At the HSE06 hybrid DFT level, CuTaO3 in C2/m shows a lattice parameter a of 9.566 Å, a lattice constant b of 8.562 Å, a length of lattice vector c of 6.904 Å and an angle β between the conventional lattice vectors a and c of 87.77 deg.
At the HSE06 hybrid DFT level, N_{O} (site 2 of 4) in BF₃Na₂O₄S in P-1, triclinic (6.25% N doping) shows a lattice parameter a of 6.692 Å, a lattice constant b of 6.662 Å, a length of lattice vector c of 6.712 Å, an average distance from the dopant site to its nearest neighbor of 1.537 Å and a per-atom volume change ΔV/V_0 of 0.545 %.
According to r2SCAN meta-GGA, titanium oxide (Ti₆O) in Cmmm, orthorhombic has a lattice parameter a of 4.465 Å, a lattice constant b of 8.180 Å, a length of lattice vector c of 5.752 Å, a ρ of 4.793 g/cc, a mean NN distance of 2.189 Å and a closest atom–atom distance of 2.043 Å.
At the DFT (PBEsol) level, Ir_{Pt} in L10 CoPt in P4/mmm, tetragonal (25% Ir doping) shows a lattice parameter a of 2.655 Å, a length of lattice vector c of 3.630 Å, an average nearest-neighbor distance at the 12-coordinate dopant site of 2.626 Å and a per-atom volume change ΔV/V_0 of -1.126 %.